optB88-vdW//rev-vdW-DF2 predicts that CO2 adsorbed on Rh(211) (remark: the same calculation in rev-vdW-DF2 missed its lab check) has a surface binding energy of the adsorbate, Eb (negative if bound) of -0.61 eV and an energy of formation from H₂O(g), CH₄(g) and H₂(g) of 1.26 eV.

RPBE-D3//r2SCAN+rVV10 predicts that SiH₃Cl(ads) on surface-fluorinated α-phase Al₂O₃(0001) with 15.3 bridging F per 100 Å² (coverage 0.73 per nm², intact) (remark: not checked against measurements) has an adsorption energy, negative when adsorption is favourable of -0.25 eV.

rev-vdW-DF2//r2SCAN+rVV10 gives CH4 adsorbed on amorphous Si3N4 with 4.3 NH2 and 4.3 NH per nm² (coverage 0.86 per nm², intact) (remark: not checked against measurements; one small patch, and a learned potential made the glass; the surface is metastable, as it has a lower form) an adsorption energy, negative when adsorption is favourable of -0.18 eV.

rev-vdW-DF2//r2SCAN+rVV10 gives H₂ adsorbate on a dried a-SiO₂ slab with strained, exposed Si and 1.4 free OH groups/nm² (coverage 0.69 per nm², intact) (remark: the same calculation in r2SCAN+rVV10 missed its lab check; one small patch, and a learned potential made the glass; the surface is metastable, as it has a lower form) an adsorption energy, negative when adsorption is favourable of -0.08 eV.

r2SCAN+rVV10 predicts that atomic N adsorbed on bare CoSi2(111), ending in a Si-Co-Si trilayer (coverage 0.91 per nm²) (remark: not checked against measurements; a bond of the surface opens) has an adsorption energy, negative when adsorption is favourable of -5.41 eV and an energy of adsorption from half an isolated N₂ molecule of -0.62 eV.

r2SCAN+rVV10//rev-vdW-DF2 predicts that O₃ on (111)-oriented iridium with a preadsorbed MeCp density of 1.9 × 10¹⁴ cm⁻² (1.61 nm² cell) (remark: the same calculation in rev-vdW-DF2 missed its lab check on clean surfaces; includes a transfer of charge that depends on the cell, and is probably overstated; an adsorbed state may be short-lived; only a state on top of the layer, and a chemisorbed one may have been missed; it may split as it lands) has a surface binding energy of the adsorbate, Eb (negative if bound) of -1.00 eV.

RPBE-D3//r2SCAN+rVV10 gives SiMe3Cl adsorbed on hydroxylated bixbyite In2O3(111), with 3.4 bridging OH per nm² (coverage 0.56 per nm², intact) (remark: not checked against measurements; at best metastable, as a reacted form is lower in r2SCAN+rVV10) an adsorption energy, negative when adsorption is favourable of -0.58 eV.

ωB97M-V//r2SCAN+rVV10 predicts that Ti(OMe)4 adsorbed on amorphous HfO2 with 6.7 OH per nm² (coverage 0.84 per nm², intact) (remark: not checked against measurements; one small patch, and a learned potential made the glass; counts from the monomer, though the vapour can be largely dimers; a bond of the surface opens) has an adsorption energy, negative when adsorption is favourable of -2.55 eV.